DFT results

the gas-phase formation of W(C2H5)Br4 and Al(C2H5)2Br from WBr5 and Al(C2H5)3 via ligand exchange was studied in PW6B95-D3(BJ)//ωB97X-D3(BJ) (remark: not checked against measurements; strong spin-orbit coupling is left out), where its ΔH_rxn at 298 K equals -92.2 kJ mol⁻¹.